First-principles data

DFT-r2SCAN run on BaPbTi2O6 in I4mm finished: density = 6.84 g/cm³, energy above competing phases = 5 meV/atom, cohesive energy = 6.10 eV/atom
DFT-r2SCAN run on Bi2Pm in Pnma (remark: 4f moments left out) finished: net magnetic moment = 0.0 μB/atom